First-principles data

the ReTc2Si(001) surface (P4/mmm, tetragonal) was studied in r²SCAN, where its vacuum work function equals 4.79 eV.

Within r²SCAN, the HfTi2Nb4Mo(11-20) surface (R3m, rhombohedral) is found to have a vacuum work function of 4.48 eV.